DFT results

Task: estimate the LAK on r²SCAN geometries result for a Ga atom (with a share of the trapped electrons; neighbours O at 1.84, 1.90 and 1.99 Å; nearest metal Zn at 2.51 Å; 1.69 Å from the defect) at an O vacancy (charge 0; the missing O was bonded to 1 In, 1 Ga and 2 Zn; nearest metals Ga at 1.7 Å, Zn at 1.8 Å, Zn at 2.3 Å, In at 2.4 Å and Zn at 3.2 Å) in InGaZnO4 (amorphous) (remark: such values missed their lab check; a learned potential made the glass).
Answer: ⁷¹Ga quadrupole coupling constant (C_Q) -25.2 MHz and EFG tensor asymmetry 0.76